DD-RSH-CAM run on zinc-blende GaSb (space group F-43m), Al on Ga's site finished: closest aluminum–antimony distance, charge state 0 = 2.64 Å, off-center displacement of Al (charge state 0) = 0.01 Å